1. RuW3O8 (Immm): r2SCAN (remark: doubtful: the cell and its end members may not have kept one structure) ΔH$_{mix}$ relative to RuO$_2$ (P42/mnm) and WO$_2$ (P42/mnm) -81.66 meV/atom